Simulation summary

| compound | system | method | remark | ΔBE(In 3d) relative to the In mean in the defect-free film [eV] |
|---|---|---|---|---|
| a-InGaZnO$_{4}$ (cooling rate 3 K/ps) | In atom (with a share of the trapped electrons; neighbours O at 2.14, 2.18 and 2.29 Å; nearest metal In at 2.84 Å; 3.81 Å from the defect) at an O vacancy holding one H (charge -1; as H on metal; the missing O was bonded to 1 In, 1 Ga and 2 Zn; nearest metals Zn at 1.6 Å, Zn at 1.9 Å, Ga at 2.2 Å, In at 2.6 Å and Ga at 3.0 Å) | LAK ΔSCF on r2SCAN geometries | not checked against measurements; a learned potential made the glass; metals trap two of the electrons, and in HSE06 such forms are almost never as stable as charge +1; without the cell's charged background, about 0.2 eV higher per unit of positive charge | -0.29 |